r2SCAN+rVV10 gives Zr₂Se(100) deposited on HoMg(110) a work of separation of 1.95 J/m², a shortest distance across of 2.60 Å and a contact potential of 0.0708 eV.

r2SCAN+rVV10 predicts that indium(101) deposited on Co₂MnSn(111) has a work of separation of 3.27 J/m², a shortest distance across of 2.57 Å and a contact potential of -0.157 eV.

r2SCAN+rVV10 gives copper scandium oxide (101̄0) deposited on bismuth oxyselenide (112), coincidence cell 2 a work of separation of 0.544 J/m², a shortest distance across of 2.30 Å and an interface dipole of 0.0323 eV.

r2SCAN+rVV10 predicts that Nb₂AlC(0001) deposited on niobium pentoxide (100) (remark: this method failed a lab check: work of separation) has a work of separation of 3.74 J/m².

r2SCAN+rVV10 gives sodium(100) deposited on iron monoboride (110), coincidence cell 2 a work of separation of 1.53 J/m², a shortest distance across of 2.62 Å and a contact potential of -2.19 eV.

r2SCAN+rVV10 predicts that baddeleyite-type hafnium oxide (001) with a hafnium(0001) overlayer (remark: this method failed a lab check: a work of adhesion's change between two substrates) has a work of separation of 2.66 J/m², a work of adhesion (at most twice the metal's surface energy) of 2.66 J/m² and a contact angle of 76.9 degrees.

r2SCAN+rVV10 predicts that YPt₃(111) deposited on potassium tetrafluoroaluminate (102) (remark: this method failed a lab check: work of separation) has a work of separation of 0.531 J/m².

r2SCAN+rVV10 predicts that hexagonal carbon(0001) deposited on barium metasilicate (001) (remark: this method failed a lab check: work of separation) has a work of separation of 0.352 J/m².

r2SCAN+rVV10 predicts that barium dititanate (101̄) deposited on Th₂N₂Te(103) has a work of separation of 1.76 J/m², a shortest distance across of 1.89 Å and an interface dipole of -0.160 eV.

r2SCAN+rVV10 gives Fm-3m Rb2O(111) on P42/mnm TiO2(101) a work of separation of 0.481 J/m², a shortest distance across of 2.80 Å and an interface dipole of -3.02 eV.

r2SCAN+rVV10 predicts that zirconium pentatelluride (010) deposited on tungsten carbide (101̄1) has a work of separation of 1.54 J/m², a shortest distance across of 2.71 Å and a contact potential of 0.337 eV.

r2SCAN+rVV10 gives Sr₂Nb₅O₉(001) deposited on Ta₂Ni(110) a work of separation of 2.98 J/m², a shortest distance across of 2.11 Å and a contact potential of -0.875 eV.